| Formula | Theory | Remark | Gate electrode EWF [eV] | Workfunction of the detached gate metal [eV] | Unrelaxed W_sep [J m-2] |
|---|---|---|---|---|---|
| a-SiO2 with an InSr metal gate | r²SCAN | a learned potential made the glass | 2.89 | 2.48 | 1.99 |